Simulation summary

DFT (PBEsol) gives C diffusion along the bcc Nb Σ5[001](310) STGB (remark: the same calculation in r2SCAN missed its lab check) an E_segr vs the solute in its ground-state site in bulk Nb (<0 = bound) of -1.32 eV.